DFT results

formula; symmetry; functional; result
monoclinic Li4Cr3Sn5O16; Cm; r²SCAN+U; "per-atom electron population of the occupied O(2p) states 5.1; mean energy of the filled oxygen 2p states measured from the Fermi level -6.04 eV"
monoclinic C2H7Cl2MnNO2; C2/c; r²SCAN+U+rVV10; bulk elastic modulus 25 GPa
Fr2Cd2Te3; C2/m; r²SCAN+rVV10; "b-axis hole effective mass 0.42 m_0; hole effective mass along the a axis 3.2 m_0"
orthorhombic CaSc2Ga4; Immm; r²SCAN; "real part of the relative permittivity at 633 nm -2.3; optical dielectric constant (imaginary part, 633 nm) 16"
La3AgGeS7; P63; r²SCAN shifted to the HSE06 gap; "refractive index perpendicular to the c axis at 589 nm 2.73; real part of the refractive index for E ∥ c at 589 nm 2.69"
monoclinic CsAgDyCl5; C2/c; r²SCAN+rVV10; formation energy per atom -2.11 eV/atom
hexagonal ordered BaAgSb0.5P0.5; P-6m2; r²SCAN+rVV10; "C11 111 GPa; C12 40.9 GPa; C13 27.3 GPa; C33 66.9 GPa; C44 29.8 GPa"
monoclinic Rb4AgAuBi2; C2/m; r²SCAN+rVV10; "per-atom electron population of the occupied Rb(4p) states 6.0; rubidium 4p band centre (filled states only, valence band top at zero) -12.08 eV; per-atom electron population of the occupied Ag(4d) states 9.9; silver 4d band centre (filled states only, valence band top at zero) -3.94 eV; per-atom electron population of the occupied Au(5d) states 9.8; gold 5d band centre (filled states only, valence band top at zero) -3.39 eV"